- NaCu₄Se₃S (P3m1, No. 156): PET-OMat-S (machine-learned potential) (remark: doubtful: the cell and its end members may not have kept one structure) mixing enthalpy with respect to P3̄m1 NaCu₄S₄ and P3̄m1 NaCu₄Se₄ 26.93 meV atom⁻¹